* F diffusion along the Σ3 (111)[1-10] symmetric tilt grain boundary in fcc Al: r2SCAN (remark: this method missed its lab check) ΔE_sub of F relative to the most stable F state there 0.00 eV, energy of substitutional F paired with an Al-site vacancy, relative to the lowest-energy F state there 0.04 eV, relative energy of interstitial F, referenced to the most stable F state there 0.34 eV
* F diffusion along the coincidence interface of Rh(111) with Ti-terminated TiN(111), matched at 16:13 surface cells, rotated by 13.9°, TiN strained by -0.4% and -0.4%: PBEsol (remark: the same calculation in r2SCAN missed its lab check; an idealized interface) ΔE_sub of F relative to the most stable F state there 0.20 eV, energy of substitutional F paired with an Rh-site vacancy, relative to the lowest-energy F state there 0.93 eV, relative energy of interstitial F, referenced to the most stable F state there 0.00 eV
* F diffusion along the Σ3 (110) twist grain boundary in bcc W: r2SCAN (remark: this method missed its lab check) ΔE_sub of F relative to the most stable F state there 0.00 eV, relative energy of interstitial F, referenced to the most stable F state there 0.29 eV
* intergranular diffusion of F in fcc Rh along the (321)[-111] symmetric tilt CSL boundary (Σ7): r2SCAN (remark: this method missed its lab check) ΔE_sub of F relative to the most stable F state there 0.00 eV, energy of substitutional F paired with an Rh-site vacancy, relative to the lowest-energy F state there 0.40 eV, relative energy of interstitial F, referenced to the most stable F state there 0.67 eV
* F diffusion along the Σ5(210)[001] symmetric tilt GB in bcc Mo: RPBE (remark: the same calculation in r2SCAN missed its lab check) ΔE_sub of F relative to the most stable F state there 0.00 eV, relative energy of interstitial F, referenced to the most stable F state there 0.13 eV